First-principles data

According to r2SCAN-D4//ωB97X-D3(BJ), the gas-phase dissociative electron attachment e⁻ + Co(allyl) → Co + allyl⁻ (remark: not checked against measurements) has a thermochemical reaction threshold ΔE(0 K) of 1.49 eV.
At the HSE06 (partly with r2SCAN force constants) + T-matrix and Boltzmann transport level, B on C's site in C (Fd-3m) (neutral, 1 unpaired electron, 1e20 defects/cm³) (remark: the same calculation in r2SCAN missed its lab check; leaves out scattering by the defect's spin or reorientation; the change in the bonds probably reaches beyond the atoms calculated; rough, as its electronic state depends on the k-points; the force constants are rough) shows a mean phonon-defect scattering rate at 4 THz (force-constant perturbation only) of 0.18 ns⁻¹, a mean phonon-defect scattering rate at 6 THz (force-constant perturbation only) of 0.81 ns⁻¹, a mean phonon-defect scattering rate at 8 THz (force-constant perturbation only) of 2.4 ns⁻¹, a mean phonon-defect scattering rate at 12 THz (force-constant perturbation only) of 11 ns⁻¹, a mean phonon-defect scattering rate at 16 THz (force-constant perturbation only) of 56 ns⁻¹ and a mean phonon-defect scattering rate at 24 THz (force-constant perturbation only) of 57 ns⁻¹.
At the PBE0-D3(BJ)//ωB97X-D3(BJ) level, the gas-phase reaction HfCl4 + Si(NH2)4 → Hf(NH2)Cl3 + SiCl(NH2)3 (second reactant: a molecular model of an amino group; surface modeled: silicon nitride) (remark: not checked against measurements; the saddle lies below the separated products; another of the model's groups binds in the highest saddle, which may lie too low) shows a H(TS) − H(separated reactants) at 298 K on the singlet (S = 0) surface of -29.3 kJ mol⁻¹.
According to ωB97X-D3(BJ), gaseous Ga(SiCl3)Cl2 (name: dichloro(trichlorosilyl)gallium) has a net atomic charge of gallium in the Hirshfeld scheme of 0.41 e, a Hirshfeld charge on the trichlorosilyl ligand of -0.02 e and a charge from Hirshfeld population analysis on each terminal Cl bound to the central Ga of -0.20 e.